Computed values

Fe2Co3Ga (space group P-3m1, No. 164) by DFT-r2SCAN → bulk elastic modulus 209 GPa
VCrC (space group P21212, No. 18) by DFT-PBEsol → modulus of rigidity 155 GPa, Young's modulus (Y) 393 GPa
AgCu2PSe4 (space group I-42m, No. 121) by DD-r2SCANH with spin-orbit coupling → E_g^dir − E_g (DD-r2SCANH) 0.00 eV
MgBe2Se3 (space group Cc) by AFQMC on cohesion (with the RPA's size correction) → atomisation energy per atom calculated with AFQMC 3.88 eV atom⁻¹, ratio of the correlation contribution to the total cohesive energy 30 %
P2Cl4 (space group P-1, No. 2) by DFT-HSE06 → calculated band gap 3.30 eV
Mo2FeB2 (space group P4/mbm), (211) surface by DFT-r2SCAN → γ_surf 3.14 J/m^2
TiRh (space group P4/mmm) by DFT-r2SCAN (remark: the magnetic order is undecided) → maximum local magnetic moment 0.28 μ_B, magnetization 0.00 T, absolute value of the spin polarization at E_F 0.00 %, energy change from FM to the most stable non-FM ordering -2.3 meV per magnetic atom
CaMg4Pd2 (space group P42/mnm, No. 136) by DFT-r2SCAN → ΔH_f -0.47 eV atom⁻¹
Sr3SiO5 (111) (space group I4/mcm, No. 140) by DFT-r2SCAN → γ_surf 1.12 J/m^2
6H-BaFeO3 (space group P63/mmc) by DFT-r2SCAN → ΔH_f -2.24 eV atom⁻¹
ZrNF (space group R-3m, No. 166) by DFT-r2SCAN → modulus of rigidity 17 GPa, Young's modulus (Y) 46 GPa
RaPd2P4 (space group I4/mmm, No. 139) by DFT-r2SCAN → ΔH_f -0.72 eV atom⁻¹
Cs2SiF6 (space group Fm-3m, No. 225) by DFT-HSE06 → calculated band gap 9.33 eV
ScMn3Rh3P4 (space group P-6m2, No. 187) by DFT-r2SCAN → modulus of rigidity 83 GPa, Young's modulus (Y) 209 GPa
half-Heusler MgCuSb (110) by DFT-r2SCAN → E_vac − E_F 3.92 eV
RbTlO2 (space group R-3m, No. 166) by DFT-HSE06 → calculated band gap 2.04 eV
CoIr (20-21) (space group P-6m2, No. 187) by DFT-r2SCAN → γ_surf 2.55 J/m^2
Cu6CrO8 (space group Fm-3m) by DFT-r2SCAN → maximum local magnetic moment 2.12 μ_B, magnetization 0.13 T, energy change from FM to the most stable non-FM ordering 4 meV per magnetic atom
CuAlTeSe (012) (space group I212121, No. 24) by r2SCAN+rVV10 → γ_surf 0.56 J/m^2
Ag2MnSiSe4 (space group Pc, No. 7) by DFT-HSE06 → maximum local magnetic moment 4.41 μ_B, magnetization 0.00 T
MgTi3N4 (space group Cmmm, No. 65) by PBEsol+DMFT at 600 K → magnetic-ion character at the poorer band edge in DMFT, set to 0 if gapless or if a wide band determines the gap 0.00 %
Ruddlesden–Popper Sr4Cr3O10, double counting: fixed, bands: r2scan, kelvin: 600 by r2SCAN+DMFT at 600 K with a fixed double counting → magnetic-ion character at the poorer band edge in DMFT, set to 0 if gapless or if a wide band determines the gap 0.00 %
CrMn2B4 (space group Immm, No. 71) by DFT-r2SCAN → average volume per atom 8.1 Å³ per atom
Sc3TaN4 (space group P63/mmc) by DFT-r2SCAN → ΔH_f -2.02 eV atom⁻¹